When amorphous Sn68Ga14Al9In9 oxide is calculated with r²SCAN+rVV10 (remark: a learned potential made the glass), the density is 6.205 g/cm^3, the E is 130 GPa, the mean cationic coordination number ⟨CN⟩ is 5.61, the average bond length is 2.036 Å and the ΔE_f is -1.89 eV atom⁻¹.

When Ge48Sb9Se38Si5 glass is calculated with r²SCAN+rVV10 (remark: a learned potential made the glass), the density is 4.906 g/cm^3, the E is 42.4 GPa, the average CN is 3.18, the average bond length is 2.492 Å and the ΔE_f is -0.0629 eV atom⁻¹.

We ran r²SCAN with HSE06's shift on Hf0.59Al0.41OxNy glass (N/(N+O) = 0.09) (remark: a learned potential made the glass) and found that its calculated Tauc optical gap is 4.79 eV and its refractive index n at λ = 633 nm is 2.009.

When amorphous Ba34Zr8Te58 oxide is calculated with r²SCAN (remark: a learned potential made the glass), the ε(0) is 15.0.

When La2O3-SiO2 glass (48.5 mol% SiO2, balance La2O3) is calculated with r²SCAN+rVV10 (remark: a learned potential made the glass), the density is 5.330 g/cm^3, the E is 76.2 GPa, the mean cationic coordination number ⟨CN⟩ is 6.09, the average bond length is 2.326 Å and the ΔE_f is -3.55 eV atom⁻¹.

We ran r²SCAN with HSE06's shift on As15Ge31Te54 glass (remark: a learned potential made the glass) and found that its refractive index n at λ = 1550 nm is 4.395.

We ran r²SCAN with HSE06's shift on Y2O3/La2O3/Al2O3-doped HfO2 glass (5.7 mol% Y2O3, 4.6 mol% La2O3 and 4 mol% Al2O3) (remark: a learned potential made the glass) and found that its calculated Tauc optical gap is 5.58 eV and its refractive index n at λ = 633 nm is 2.045.

When Si0.83Al0.17OxNy glass (N/(N+O) = 0.53) is calculated with r²SCAN with HSE06's shift (remark: a learned potential made the glass), the calculated Tauc optical gap is 5.01 eV and the refractive index n at λ = 633 nm is 1.819.

We ran r²SCAN with HSE06's shift on amorphous As34Sb14Te52 (remark: a learned potential made the glass) and found that its refractive index n at λ = 1550 nm is 4.597.

When Ge25Sn12Te63 glass is calculated with r²SCAN+rVV10 (remark: a learned potential made the glass), the density is 5.651 g/cm^3, the E is 24.8 GPa, the average CN is 2.85, the average bond length is 2.788 Å and the ΔE_f is 0.000536 eV atom⁻¹.

When amorphous Hf51Al38Zr11 oxide is calculated with r²SCAN with HSE06's shift (remark: a learned potential made the glass), the calculated Tauc optical gap is 5.59 eV and the refractive index n at λ = 633 nm is 1.968.

We ran r²SCAN on MgO/P2O5-doped SiO2 glass (15.2 mol% MgO and 8.7 mol% P2O5) (remark: a learned potential made the glass) and found that its ε(0) is 4.65.

When Ti0.81Si0.19O2 glass is calculated with r²SCAN (remark: a learned potential made the glass), the ε(0) is 20.6.

We ran r²SCAN with HSE06's shift on Si0.84B0.16O1.92 glass (remark: a learned potential made the glass) and found that its calculated Tauc optical gap is 8.50 eV and its refractive index n at λ = 633 nm is 1.454.

We ran r²SCAN with HSE06's shift on Ge9S44Sb15Te32 glass (remark: a learned potential made the glass; this method failed a lab check: Tauc gap, between like materials) and found that its calculated Tauc optical gap is 0.994 eV.

When glassy Co67Hf19Ni14 is calculated with r²SCAN (remark: a learned potential made the glass), the density is 10.69 g/cm^3, the average CN is 12.4, the average bond length is 2.622 Å and the ΔE_f is -0.0816 eV atom⁻¹.

When SiO2-B2O3-Al2O3-TiO2 glass (12.8 mol% B2O3, 9.1 mol% Al2O3 and 6.1 mol% TiO2, balance SiO2) is calculated with r²SCAN (remark: a learned potential made the glass), the ε(0) is 4.46.

When Ge30S55Te15 glass is calculated with r²SCAN with HSE06's shift (remark: a learned potential made the glass; this method failed a lab check: Tauc gap, between like materials), the calculated Tauc optical gap is 1.63 eV.

When Ge8Sb52Te40 glass is calculated with r²SCAN+rVV10 (remark: a learned potential made the glass), the density is 5.992 g/cm^3, the E is 27.2 GPa, the average CN is 2.87, the average bond length is 2.867 Å and the ΔE_f is 0.0547 eV atom⁻¹.

We ran r²SCAN on Al0.72Zr0.22Hf0.06OxNy glass (N/(N+O) = 0.37) (remark: a learned potential made the glass) and found that its ε(0) is 13.5.

We ran r²SCAN with HSE06's shift on B2O3-Al2O3-SiO2-P2O5 glass (34.4 mol% B2O3, 23 mol% Al2O3 and 6.6 mol% P2O5, balance SiO2) (remark: a learned potential made the glass) and found that its calculated Tauc optical gap is 7.16 eV and its refractive index n at λ = 633 nm is 1.488.

We ran r²SCAN on HfO2-SrO-Nb2O5 glass (34.4 mol% SrO and 7.5 mol% Nb2O5, balance HfO2) (remark: a learned potential made the glass) and found that its ε(0) is 16.8.

When As13Sb32Te55 glass is calculated with r²SCAN (remark: a learned potential made the glass), the ε(0) is 42.0.

When C0.42H0.38Si0.2 glass (mass density 1.553 g cm⁻³) is calculated with r²SCAN with HSE06's shift (remark: a learned potential made the glass; this method failed a lab check: refractive index), the refractive index n at λ = 633 nm is 1.797.